First-principles data

We ran r2SCAN+rVV10 on an N atom (bonded to 2 C, and to La of the surface) of intact adsorbed pyridine on clean h-La2O3(0001) surface (coverage 0.83 × 10¹⁴ cm⁻²) and found that its d(N–C) is 1.34 angstrom, its distance from adsorbate N to the bonded surface La atom is 2.85 angstrom and its z coordinate relative to the highest non-hydrogen atom of the slab without adsorbate is 2.1 angstrom. We ran HSE06+D3(BJ)//r2SCAN+rVV10 on a single Zn adatom on hydroxylated monoclinic HfO2(-111), with 2.3 terminal OH and 2.3 bridging OH per nm² (unreacted with the surface) (remark: the same calculation in r2SCAN+rVV10 missed its lab check) and found that its binding energy relative to the free atom (positive = bound) is 0.42 eV. When substitutional S on the Sc sublattice at the Al3Sc(111)/N-terminated wurtzite AlN(000-1) coincidence interface (one impurity atom per 1.16 nm², near-coincidence match of 4:13 surface cells, in-plane rotation 13.9°, misfit accommodated by straining AlN 3.2% and 3.2%) is calculated with RPBE (remark: the same calculation in r2SCAN missed its lab check; an idealized interface, with no sites tried inside the AlN; the conductor would break within itself first; the fracture surfaces are metastable), the Rice-Wang change in work of separation per solute atom, solute on the Al3Sc fracture surface (negative if embrittling) is -1.11 eV. When the third transition state in the aqueous oxidation of the Ge-Si bond of Ge(SiH3)(OH)F-SiH3 (a cluster model of SiGe) by HO2⁻ (3 further explicit waters, etchant at 1 mol/L, multistep oxidation; at this point: Ge-O forms, O-O breaks and H transfer) is calculated with ωB97M-V/SMD//B3LYP-D4, the bond order (Wiberg) of the Ge–Si linkage to the departing fragment is 0.30, the intrinsic atomic orbital partial charge on the central germanium atom is 0.64 e, the IAO charge on the leaving Si is 0.87 e and the Ge-O WBO (bond being formed) is 0.20. We ran G0W0@ωB97X-D3(BJ)//ωB97X-D3(BJ) on gaseous BH2(PH3) (name: dihydrido(phosphine)boron) (remark: not checked against measurements) and found that its vertical ionization energy from occupied level 7 (counted from the HOMO, degenerate levels as one) is 16.3 eV, its vertical ionization energy from occupied level 8 (counted from the HOMO, degenerate levels as one) is 16.9 eV and its vertical ionization energy from occupied level 9 (counted from the HOMO, degenerate levels as one) is 22.5 eV. When Hf on Si's site next to interstitial F in α-quartz SiO2 [P3221] (net spin 1 μB at charge 0 and 0 μB at charge -1, in a metastable form at charge 0) is calculated with DD-r2SCAN (remark: such values missed their lab check), the photon energy of vertical emission on electron capture at charge 0, if radiative is 4.87 eV, the Franck-Condon photoionization energy for electron release from charge -1 is 9.01 eV, the vertical emission energy for radiative hole capture at charge state -1 is 1.57 eV and the vertical absorption energy for exciting a valence band electron to the defect at charge 0 is 5.71 eV. When an O atom (bonded to 1 Ga and 3 Zn; 3.90 Å from the defect) at interstitial H (charge -1; as H on metal; nearest metals Ga at 1.6 Å, Zn at 2.2 Å, Ga at 2.5 Å, Zn at 2.9 Å and Zn at 3.0 Å) in amorphous gallium-zinc oxide (1:1 Ga:Zn) is calculated with LAK on r2SCAN geometries (remark: such values missed their lab check; a learned potential made the glass; usually not the lowest form at this charge), the ¹⁷O quadrupole coupling C_Q (eQV_zz/h) is 2.34 MHz. We ran hybrid DFT (HSE06) on near-interfacial C_i defect in an a-Al2O3/a-InGaZn4O7 stack (0.1 Å into the amorphous Al2O3 from interface 2, bonded to 2 O + 1 Zn at charge +3, bonded to 1 Ga + 1 O + 1 Zn at charge 0) (remark: one site in one model; the defect moves or rebonds away from this site; this method missed its lab check) and found that its C-13 A_iso for the atom with the most unpaired spin in the +3 charge state is 384.8 MHz. We ran DFT (r2SCAN) on an O atom (bonded to 3 Ga; 3.36 Å from the defect) at an O vacancy (charge +2; the missing O was bonded to 3 Ga; nearest metals Ga at 1.8 Å, Ga at 2.4 Å, Ga at 2.6 Å, Ga at 2.9 Å and Ga at 3.3 Å) in amorphous Ga-Zn oxide (Ga:Zn = 5:1) (remark: such values missed their lab check; a learned potential made the glass; includes a lasting rearrangement of the glass) and found that its ¹⁷O quadrupole coupling C_Q (eQV_zz/h) is 5.47 MHz and its asymmetry parameter η of the electric field gradient tensor is 0.44. We ran rev-vdW-DF2 on solid C3H9B3Cl9N3Si3 (SMILES Cl[Si](Cl)(Cl)CB1NB(C[Si](Cl)(Cl)Cl)NB(C[Si](Cl)(Cl)Cl)N1) (molecular crystal, space group R3c, 2 formula units per primitive cell) (remark: this method missed its lab check on differences between like compounds; melting and decomposition are ignored; this functional's sublimation energies depend on the pseudopotentials) and found that its log10 of the vapor pressure in Pa at 25 °C is -8.0, its log10 of the vapor pressure in Pa at 150 °C is -0.2, its log10 of the vapor pressure in Pa at 200 °C is 1.8, its log10 of the vapor pressure in Pa at 250 °C is 3.3 and its sublimation temperature at 1 Torr vapor pressure is 484 K. We ran DFT (r2SCAN) on an O atom (bonded to 2 In and 1 Ga; 2.55 Å from the defect) at an O vacancy holding one H (charge +1; as H on metal; the missing O was bonded to 1 In and 2 Ga; nearest metals Ga at 1.7 Å, In at 2.1 Å, Ga at 2.3 Å, Ga at 3.2 Å and Ga at 3.4 Å) in amorphous indium-gallium oxide (1:5 In:Ga) (remark: such values missed their lab check; a learned potential made the glass) and found that its ¹⁷O quadrupole coupling C_Q (eQV_zz/h) is 3.82 MHz and its asymmetry parameter η of the electric field gradient tensor is 0.46. We ran RPBE ΔSCF on r2SCAN+rVV10 geometries on a surface Ti atom (bonded to 8 Si, and to N of the adsorbate; 0.1 Å above the adsorbate-free surface's top heavy atom; one of 2 alike) beside intact adsorbed Sn(NMe2)4 on TiSi2(001) (Strukturbericht C54, clean surface) (coverage 0.64 × 10¹⁴ cm⁻²) (remark: its lab check passed, but had no case like this; the thin slab distorts; the surface is metastable, as it has a lower form; partly dissociated, with a bond stretched by over 18%; its calibration, in a metal, may not carry over; at best metastable, as a reacted form is lower) and found that its BE(Ti 2p3/2) relative to the Fermi edge with single-line experimental calibration is 454.23 eV.